When the reaction Si-Si + H2S → Si-SH + H-Si of one molecule with one Si-Si bond in hydrogenated amorphous silicon carbide (SiC:H) with 42% H (modelled as Si40C44H60) (at one 2.21 Å bond picked for a low transition state, with the attacked Si bonded to 1 H, 2 C and 1 Si, and the leaving Si to 3 C and 1 Si at angles of 88°, 100° and 115° to the bond, in the product) is calculated with r²SCAN+rVV10 (remark: the glass is a bond-switching model; other bonds change too; the attacked bond doesn't fully break), the distance from the attacked Si to the leaving Si is 2.63 Å, the distance from the attacked Si to the molecule's S is 2.32 Å, the distance from the molecule's S to the transferred H is 2.45 Å and the distance from the leaving Si to the transferred H is 1.52 Å.